| Formula | Symmetry | System | Method | Remark | Result |
|---|---|---|---|---|---|
| K₂NiBr₅ | P4/mmm | chlorine incorporated on the bromine sublattice (5-fold site), site fraction 1/20 | PBEsol+DMFT | doubtful: the result may owe much to the strain of another method's geometry | max. long-lived d moment (PM state) 1.353 Bohr magnetons; largest unscreened (instantaneous) d-shell local moment 1.636 Bohr magnetons |
| BaDy₂NiO₅ | Immm | (100) surface, film thickness 3.7 Å | PBEsol+DMFT | - | max. long-lived d moment (PM state) 1.869 Bohr magnetons; largest unscreened (instantaneous) d-shell local moment 1.911 Bohr magnetons |
| TaPd₅ | P2/m | - | PBEsol+DMFT | - | max. long-lived d moment (PM state) 0.020 Bohr magnetons; largest unscreened (instantaneous) d-shell local moment 0.748 Bohr magnetons; mass enhancement factor 1.024 |
| Ta₂Nb₃VN₆ | P-6m2 | lead incorporated on the niobium sublattice (site 2 of 2), site fraction 1/12 | PBEsol+DMFT | - | max. long-lived d moment (PM state) 0.272 Bohr magnetons; largest unscreened (instantaneous) d-shell local moment 1.762 Bohr magnetons |